DFT results

We ran r2SCAN on ruthenium at the Σ13 (510)[001] symmetric tilt boundary of face-centered cubic Cu (solute on the Cu site 3.5 Å away from the interface plane, boundary area of 0.98 nm² per solute atom) (remark: this method missed its lab check) and found that its ΔE_seg (bulk Cu substitutional reference, negative = exothermic segregation) is 0.00 eV. When a C atom (bonded to 3 H and C) of intact adsorbed HNEtMe on bare Si(100), with buckled dimers (p(2×2)) (coverage 0.85 per nm²) is calculated with r2SCAN on r2SCAN+rVV10 geometries, the Q_Bader of C (ground state) is -0.02 e, the C Bader charge (core-hole state, incl. hole charge) is -1.12 e and the core-hole-induced increase in the adsorbate's Bader electron count (overestimates CT) is 0.16. When an O atom (neighbours Ga at 1.96 Å (which has 5 O), In at 2.07 Å (5 O), In at 2.12 Å (6 O); 3.97 Å from the defect) at an O vacancy (charge 0; the missing O was bonded to 2 Ga and 1 Zn; nearest metals Zn at 1.6 Å, Ga at 1.6 Å, Ga at 1.6 Å, Ga at 3.1 Å and Ga at 3.3 Å) in amorphous phase of In-Ga-Zn-O with 1:2:1 cation stoichiometry is calculated with LAK with a full core hole on r2SCAN geometries (remark: such values missed their lab check; a learned potential made the glass), the oxygen K-edge absorption threshold shift ΔE relative to the same atom in the absence of the defect is -0.86 eV and the O K-edge XAS centroid shift vs. the same atom in the defect-free structure is -0.15 eV. When an O atom (bonded to 3 In and 1 Ga at 1.87 to 2.38 Å) in a-InGaZnO₄ obtained at a quenching rate of 270 K ps⁻¹ (pristine, quenched model 7) is calculated with LAK on r2SCAN geometries (remark: such values missed their lab check; a learned potential made the glass), the ¹⁷O C_Q is 2.73 MHz. We ran LC-ωPBE-D3(BJ)/SMD//B3LYP-D4 with no outer waters on the aqueous equilibrium [La(H2O)9]³⁺ + SO4²⁻ ⇌ [La(SO4)(H2O)7]⁺ + 2 H2O (ligand, in any protonation state: sulfate) (remark: the same calculation in ωB97M-V/SMD missed its lab check; the method's mean absolute error on like measurements is 8.8 log units) and found that its base-10 logarithm of the binding constant K at 25 °C is 10.9. We ran PBEsol on the step along [1-10] on the (110) surface of NiAl [Pm-3m] (unreconstructed, one layer high, from the vicinal (2 2 -1) surface with terraces 5.7 Å wide, second lowest-energy edge termination in PBEsol at midway chemical potentials, whose least coordinated atom is Ni with 7 neighbours, with 0.5 fewer Al atoms per period than the crystal and its terraces would have) (remark: such dipoles came out smaller than the few measured ones) and found that its step-edge dipole p_step per unit cell along the step (positive if the work function drops) is 0.097 D. We ran r2SCAN+rVV10 with HSE06 band edges + a hydrogenic model with r2SCAN's band mass on Ga on Cd's site in wurtzite CdS [P63mc] (in the growth that favours it most, with chemical potentials relative to the elements of 0 eV for Ga and -0.02 eV for Cd) (remark: not checked against measurements) and found that its charge-state 0 formation energy (E_F at the VB maximum) is 0.62 eV. We ran RPBE//rev-vdW-DF2 on the reaction SiH2SiH2* → 2 SiH2* on Mo/Si-terminated tetragonal MoSi2(110) and found that its activation energy from the adsorbed reactant is 0.51 eV.